1. vacancy-compensated Ba-doped HfO2 (monoclinic, P21/c) with 6.25% Ba on cation sites and 3.12% vacancies on O sites, clamped to the polar phase's (001) plane at -2% biaxial strain, in its own lowest orientation, one quasi-random Hf30Ba2O62 cell: r²SCAN+rVV10 (remark: the monoclinic phase is strongly distorted) mean Born effective charge of Ba 2.86 e, mean Born effective charge of Hf 5.13 e, mean Born effective charge of O -2.57 e
2. tetragonal P42/nmc Hf0.5Zr0.5O2 with Ba and W substituting 6.25% and 6.25% of the cations, respectively, stress-free, one quasi-random Hf14Zr14Ba2W2O64 cell: r²SCAN+rVV10 (remark: the tetragonal cell is distorted, and is tetragonal only on average) mean Born effective charge of Ba 2.87 e, mean Born effective charge of Hf 5.29 e, mean Born effective charge of Zr 5.40 e, mean Born effective charge of W 6.32 e, mean Born effective charge of O -2.63 e